First-principles data

[PBE0-D3(BJ)] gas-phase reaction BMe(OMe)2 → B(OMe)2 + Me: B-C bond length to the leaving ligand in the reactant = 1.570 Å, total Wiberg-Mayer bond order to the leaving ligand = 0.99, relaxed stretching force constant of the bond being broken = 377 N/m, Σq_Bader over the atoms of the leaving ligand, reactant state = -0.65 e, electronic dissociation energy to frozen fragments = 494 kJ mol⁻¹
[a mean-field microkinetic model on rev-vdW-DF2 (worse than guessing on published processes)] thermal ALD of ruthenium films on Ru(10-15) from the trimethylenemethane complex Ru(tmm)(CO)3 with HCOOH as the second reactant, doses: 10 Pa for 2 s then 100 Pa for 10 s, with 5 s purges, tmm: trimethylenemethane (remark: this model missed its lab check; every site acts as a step edge in the model; the precursor already loosens a ligand as it lands; the model has no sink for the precursor's carbon, so any that stays limits growth; no growth of Ru, with solid C favoured; that may be false, as this functional puts deposition too far uphill): net GPC (Ru, 100 °C) = 0.00 atoms/nm², net GPC (Ru, 200 °C) = 0.00 atoms/nm²
[detailed balance with unit sticking on optB88-vdW//rev-vdW-DF2] Al(CH3CH(CH2)CH3)2(CH2CHCH2) adsorbed on Al/Ir-terminated IrAl(110) (remark: the same calculation in rev-vdW-DF2 missed its lab check on binding energies; a pose with a barely broken bond is lower; some starts fell apart, so it may be short-lived): base-10 logarithm of the desorption rate constant in s⁻¹ at 200 °C = -9.6, base-10 logarithm of the desorption rate constant in s⁻¹ at 300 °C = -4.3, base-10 logarithm of the desorption rate constant in s⁻¹ at 400 °C = -0.7
[ωB97M-V/SMD//B3LYP-D4] first transition state in the aqueous cleavage of the Si-O bond of Si(OH)3-OGa(OH)2(H2O) (a cluster model of a silicate of Ga) by H3PO4, 3 further explicit waters, etchant at 1 mol/L, associative path; at this point: Si-O forms and 2 H transfers: Wiberg index of the scissile Si–O bond to the leaving group = 0.62, partial charge on the central Si from IAO population analysis = 1.87 e, IAO atomic charge on the departing O atom = -0.93 e, forming-bond Si–O Wiberg index = 0.46
[HSE06 ΔSCF on r²SCAN+rVV10 geometries] OH-terminated α-cristobalite SiO2(101) bearing 4.9 single Si–OH groups per square nanometer, Hf atom (in C8H23HfN4; bonded to 4 N, and to 2 O of the surface) of the adsorbed product of the step O-Hf(NEtMe)3* + Me2NNH2 → O-Hf(NEtMe)2(NHNMe2)* + HNEtMe (earlier: Hf(NEtMe)4 binds at O-H and loses NEtMe as HNEtMe), at a coverage of 0.61/nm² (remark: its lab check passed, but had no case like this; its calibration, in a metal, may not carry over; the product may have lower forms; less sure for a transition metal in a compound): Hf 4f7/2 XPS binding energy referred to the vacuum level of the surface before adsorption and calibrated to a single measured peak = 20.79 eV
[r²SCAN+rVV10] w-CoO(0001) with a bridging OH density of 5.7 × 10¹⁴ cm⁻² (Co native oxide model), reaction H2 → H* + H*, in-plane cell area 1.40 nm² (remark: not checked against measurements): reaction energy from the separated reactants to the adsorbed products = -0.16 eV
[ωB97M-V//ωB97X-D3(BJ)] the gas-phase reaction Hf(N(CH3)2)3Cp + Si(OH)(NH2)3 → Hf(OSi(NH2)3)(N(CH3)2)2Cp + HN(CH3)2, second reactant: a molecular model of a silanol on nitride; surface modeled: silicon nitride (remark: not checked against measurements): H(products) − H(reactants) at 298 K = -94.0 kJ mol⁻¹, ΔG_r at 1 bar and 100 °C = -85.2 kJ mol⁻¹, ΔG_r at 1 bar and 200 °C = -82.2 kJ mol⁻¹, ΔG_r at 1 bar and 300 °C = -79.0 kJ mol⁻¹, ΔG_r at 1 bar and 400 °C = -75.6 kJ mol⁻¹
[r²SCAN+rVV10] otherwise clean germanium (001)-(2×1) surface, reaction GeH2* → Ge* + H2(g) (elimination from an adsorbed fragment; the group's H leaves with one of its own H atoms) bridging neighbouring atoms of two dimers in one row (Ge and Ge), in-plane supercell area 2.56 nm² (remark: not checked against measurements; includes a rearrangement after desorption; other bonds change too; the surface rearranged as it relaxed): desorption energy of the gaseous product = -0.69 eV